Calculated properties

- SrCa3O4 [Pm-3m], calcium self-interstitial (Ca(i)): r2SCAN with HSE06 band edges (remark: further charges may be stable) unpaired-spin count for q = +2 0.00, unpaired-spin count for q = +1 1
- Rb2TbYO4 [P-3m1], substitutional zirconium impurity at the yttrium site (ZrY): r2SCAN with HSE06 band edges (remark: further charges may be stable) unpaired-spin count for q = +1 0.00, unpaired-spin count for q = 0 1
- Ba2CaC6O6N6 [R-3], barium-on-calcium antisite defect (BaCa): r2SCAN with HSE06 band edges unpaired-spin count for q = +1 1, unpaired-spin count for q = 0 0.00
- LiCaYBr6 [P-31c], bromine self-interstitial (Br(i)): r2SCAN+rVV10 with HSE06 band edges unpaired-spin count for q = +1 0.00, unpaired-spin count for q = 0 1, unpaired-spin count for q = -1 0.00
- La2YRhO6 [P21/c], La vacancy: r2SCAN with HSE06 band edges (remark: further charges may be stable) unpaired-spin count for q = -2 1, unpaired-spin count for q = -3 0.00
- monoclinic hafnium oxide, substitutional niobium impurity at the hafnium site (NbHf): r2SCAN with HSE06 band edges unpaired-spin count for q = +1 0.00, unpaired-spin count for q = 0 1, unpaired-spin count for q = -1 2, unpaired-spin count for q = -2 1
- Bi12TiO20 [I23], N on O's site, site 8c at 0.19 0.19 0.19: r2SCAN with HSE06 band edges unpaired-spin count for q = +2 1, unpaired-spin count for q = +1 0.00, unpaired-spin count for q = -1 0.00
- andalusite (Al2SiO5), aluminum vacancy (VAl), Wyck. 4e, frac. coords [0, 0, 0.24]: r2SCAN with HSE06 band edges unpaired-spin count for q = -2 1, unpaired-spin count for q = -3 0.00
- Ba5Si2N6 [P2_12_12_1], substitutional potassium impurity at the barium site (KBa), site 4a: 0.17 0.74 0.23: r2SCAN with HSE06 band edges (remark: further charges may be stable) unpaired-spin count for q = 0 1, unpaired-spin count for q = -1 0.00
- Rb2Na3ReO6 [C2/m], rubidium self-interstitial (Rb(i)): r2SCAN with HSE06 band edges (remark: further charges may be stable) unpaired-spin count for q = +1 0.00, unpaired-spin count for q = 0 1
- AgZn3InS5 [P1], silver vacancy (VAg), site 1a: 0 0 0: r2SCAN with HSE06 band edges (remark: further charges may be stable) unpaired-spin count for q = 0 1, unpaired-spin count for q = -1 0.00
- Ca5Bi3F [I4/mcm], Ca vacancy, site 16l at 0.15 0.65 0.14: r2SCAN+rVV10 with HSE06 band edges (remark: further charges may be stable) unpaired-spin count for q = -1 1, unpaired-spin count for q = -2 0.00